Simulation summary

Task: estimate the SevenNet-l3i5 (machine-learned potential) result for the (100) surface of In2GaAs3 (Imm2) (8.4 Å film).
Answer: E_surf 0.44 J/m^2

Q: What does LDA give for the Al4N3P (11-20) surface (P3m1, no. 156) (d_slab = 6.5 Å)?
A: The E_surf is 1.34 J/m^2.